optB88-vdW//rev-vdW-DF2 run on the reaction Ru(cymene)(tmm)* → Ru(cyclo[C(C(CH3)2)CHCHC(CH3)CHCH])(tmm)* + H* on Ru(0001) precovered with 5.0 O per nm², 1.59 nm² cell, cymene: p-cymene, tmm: trimethylenemethane (remark: the same calculation in rev-vdW-DF2 missed its lab check on clean surfaces' barriers; any barrier to entering the layer is left out) finished: transition-state energy referenced to the vapor-phase reactant = -0.86 eV